Compound & Symmetry & Case & Functional & Remark & Result \\
\hline
MnNiV2O7 & C2 & -4.5% uniaxial strain along [001], other dimensions held & MACE-MPA-0 (machine-learned potential) & not the ground state & energy relative to the unstrained cell 14.91 meV/atom; uniaxial stress, positive in tension -8.430 GPa \\
Cs2VBr4I2 & I4/mmm & - & PBEsol+SOC & - & computed band gap 0.00 eV \\